Simulation summary

Calculations on a Si dangling bond (backed by two Si and one O) with added H near the interface of Hf0.5Zr0.5O2/SiO2 on Si(001) (0.5 Å into the Si from interface 4, the lower (001) face of Si against SiO2) with HSE06 (remark: one site in one model; shallow levels aren't counted; a lower structure may be missing) yield a stable charge q for EV ≤ EF ≤ EC of Si of 0.00 e.
Calculations on a Zn atom occupying an In lattice site next to an Al atom occupying an In lattice site in bixbyite indium oxide in Ia-3, #206 (charge 0, spin 1/2, on the In site with 6 O at a mean 2.18 Å and the In site with 6 O at a mean 2.19 Å, about C1 symmetry, nucleus: In with 6 O at 2.11 to 2.28 Å, 4.69 Å from the atom with the most spin) with DD-PBE0 on HSE06 geometries (remark: a lower, rearranged state exists; the isotropic part lacks core polarization) yield an isotropic hyperfine coupling constant a_iso for ¹¹⁵In of -35.8 MHz and an axial hyperfine parameter b for indium-115 (with A∥ = a + 2b) of 2.44 MHz.
Calculations on Al(N(CH3)2)3 adsorbed on Al/Ni-terminated NiAl(110) precovered with 8.5 CO per nm² (slab cell with a surface area of 1.64 nm²) with rev-vdW-DF2 (remark: this method missed its lab check on clean surfaces; it binds differently on the clean surface) yield an adsorption energy penalty vs. the clean surface (positive = weaker binding) of 1.91 eV.
Calculations on C on Si's site next to interstitial N in diamond cubic Si in Fd-3m (net spin 1 μB at charge 0 and 0 μB at charge -1) with HISS (remark: such values missed their lab check) yield a Franck–Condon shift dFC in charge state 0, from the geometry of charge state -1 of 0.20 eV, a Huang–Rhys factor for lattice relaxation after the charge-state change -1 → 0, evaluated in charge state 0 of 6.5, a 1D effective phonon energy ħΩ, charge 0, 0/-1 CCD of 31 meV, a Franck–Condon shift dFC in charge state -1, from the geometry of charge state 0 of 0.18 eV, a Huang–Rhys factor for lattice relaxation after the charge-state change 0 → -1, evaluated in charge state -1 of 5.3 and a 1D effective phonon energy ħΩ, charge -1, 0/-1 CCD of 34 meV.
Calculations on Cu diffusion along the coincidence interface of Ru(0001) with N-terminated WC-type TaN(0001) (domain-matched at 16:13 surface unit cells, 13.9° twist, TaN carrying strains of 2.2% and 2.2%) with PBEsol (remark: the same calculation in r2SCAN missed its lab check; an idealized interface; not relaxed in its magnetic state) yield an Arrhenius activation energy for diffusion along [2-1-10], including any point-defect formation term of 2.96 eV, an Arrhenius activation energy for diffusion along [01-10], including any point-defect formation term of 2.96 eV, an activation energy in the easiest direction minus the bulk value of -2.06 eV and an activation energy in the easiest direction minus the bulk value, plus the segregation energy of -2.92 eV.
With r²SCAN ΔSCF, we obtain for a Zn atom (neighbours O at 1.92, 1.97 and 2.14 Å; H at 1.61 Å; nearest metal Ga at 2.97 Å; 1.61 Å from the defect) at an O vacancy holding one H (charge -1; as H on metal; the missing O was bonded to 1 In, 1 Ga and 1 Zn; nearest metals Ga at 1.5 Å, Zn at 1.9 Å, In at 2.0 Å, Zn at 3.4 Å and Zn at 3.7 Å) in amorphous In-Ga-Zn oxide (In:Ga:Zn = 2:1:2) (remark: not checked against measurements; a learned potential made the glass; it may ionize in a larger cell; metals trap two of the electrons, and in HSE06 such forms are almost never as stable as charge +1; without the cell's charged background, about 0.2 eV higher per unit of positive charge) a zinc 2p core-level binding energy minus its mean value in the film without defects of 0.31 eV.
With r2SCAN, we obtain for a Zr atom occupying a Si lattice site next to a S atom occupying an O lattice site in quartz (silica) in P3_221, #154 (lowest-energy configuration for each charge state) (remark: depends on the cell's size; not checked against measurements) a charge-state +2 relaxation volume, Fermi level pinned to the valence band edge of 19.6 Å3, a relaxation volume (charge state +2, electron reservoir at the CBM) of 49.4 Å3, a strain derivative of the defect formation energy, dE_f/dε, for biaxial tension in the (001) plane, q = +2, EF at the VBM of -125 meV/%, a lowest slope of formation energy vs. tensile strain among defect orientations, uniaxial stress along [100], charge +2, Fermi level at the valence band maximum of -180 meV/% and a strain coefficient of the formation energy (tension positive) for uniaxial loading along [100] with free lateral relaxation, most positive over orientations, charge +2, Fermi level at EV of 32 meV/%.
With r2SCAN, we obtain for InGaZnO4 (R3m) with Ta on 6.25% of the Zn sites (7.7×10²⁰ cm⁻³) (crystal with Ga and Zn in separate layers, periodic array of neutral dopants, at the undoped r2SCAN lattice, site symmetry m, no spin-orbit coupling) (remark: the same calculation in HSE06 missed its lab check) an optical bandgap increase with EF raised rigidly in the undoped host bands to give the same electron count of 1.749 eV, an optical mass m_opt of the unperturbed host bands filled to the same electron concentration of 0.607 m_0 and a rigid-band unscreened plasma energy of the pristine host at equal electron density of 2.29 eV.
Calculations on the reaction Hf(CF3COO)4* → Hf vacancy + Hf(CF3COO)4(g) at a top Hf atom (originally bonded to 6 F; already out on the surface, 6.3 Å from its lattice site) on fluorine-terminated m-HfO2(-111) with a F surface density of 18.3 nm⁻² (1.31 nm² cell of a rebuilt version of the surface) with ωB97M-V//r²SCAN+rVV10 (remark: not checked against measurements; crowded by its periodic images; includes a rearrangement of the surface; the surface has many rebuilt forms, and lower ones may exist; the surface is metastable, as it has a lower form) yield an E_des(etch product) of 5.04 eV.
With RPBE on r²SCAN+rVV10 geometries, we obtain for a ferroelectric Pca2_1 ZrO2(111) film sandwiched between Ru(0001) electrodes under short-circuit conditions (6 cation planes thick, hcp Ru strained to fit the film, abrupt single-domain model, polarization counted from cubic fluorite, polarized from bottom to top, with one O vacancy just above cation plane 1 from the bottom (by its place in the cubic fluorite), on a site that is fourfold in the bulk, one per 46 Å², neutral cell) (remark: not checked against measurements; includes a local reversal of the film's polarization) an E_f(vacancy) (vs. O2 at 0 K, uncorrected) of 4.06 eV.
With r²SCAN ΔSCF on r²SCAN+rVV10 geometries, we obtain for an N atom (in C6H18N3Si; bonded to 2 C and Si, and to Pd of the surface; one of 2 alike) of reacted SiH(NMe2)3 (split into C6H18N3Si (on Pd) and H (on Pd)) on clean Pd(111) surface (adsorption density 0.95 nm⁻²) (remark: its lab check passed, but had no case like this; other products may be lower) a N 1s core-level binding energy (CLBE, Fermi-level reference, aligned to one measured peak) of 398.62 eV.
With r2SCAN, we obtain for a Ga self-interstitial next to a Mg atom occupying a Ga lattice site in β-gallium oxide in C2/m, #12 (charge 0, on the Ga site with 6 O at 1.94 to 2.08 Å, atom: O with 3 Ga at 1.91 to 1.93 Å and 1 Mg at 2.23 Å, 2.2 Å from the defect) a QTAIM atomic charge of O in the ground state of -1.33 e and a Bader charge difference Δq of O (defective minus pristine crystal) of -0.02 e.
Calculations on Ru2 cluster adsorbed on monolayer MoTe2 (most favorable adsorption geometry found, cluster unreacted with the surface) with PBEsol (remark: the same calculation in r2SCAN+rVV10 missed its lab check; rests on an intact structure that is metastable against reacting with the surface; a cluster changed between flat and heaped in this method; the flat form isn't level) yield an energy per metal atom referenced to the bulk phase of the metal of 3.92 eV and a cluster binding energy per atom with respect to atoms in vacuum (> 0 if bound) of 3.84 eV.
Calculations on the gas-phase silylation reaction PtCl2(CO)2 + Si2Cl6 → Pt(SiCl3)Cl(CO)2 + SiCl4 with r²SCAN-D4//ωB97X-D3(BJ) (remark: not checked against measurements) yield an enthalpy of reaction at 298 K of -109.4 kJ/mol.
With r2SCAN, we obtain for an O atom (bonded to 2 Ga and 1 Zn; 3.87 Å from the defect) at an O vacancy (charge 0; the missing O was bonded to 2 Ga and 1 Zn; nearest metals Ga at 1.5 Å, Ga at 1.6 Å, Zn at 1.9 Å, Ga at 3.5 Å and Zn at 3.5 Å) in amorphous mixed oxide of indium, gallium and zinc in the atomic proportions 1:3:2 (remark: such values missed their lab check; a learned potential made the glass) an oxygen-17 quadrupolar coupling C_Q of 5.70 MHz and an EFG tensor asymmetry of 0.52.
With transition-state theory on rev-vdW-DF2//r²SCAN+rVV10, we obtain for the etch step CF3I(g) → CF2 (near the surface, with no covalent bond to it) + F (on 1 Si) + I (on 1 C and 1 Si) (CF3I breaking its C-I bond) on bare 4H-SiC(11-20) (1.07 nm² slab cell) (remark: not checked against measurements) a log10 of the rate constant (s⁻¹) from the adsorbed state at 25 °C of 7.7, a log10 of the rate constant (s⁻¹) from the adsorbed state at 250 °C of 9.6 and a log10 of the rate constant (s⁻¹) from the adsorbed state at 600 °C of 10.7.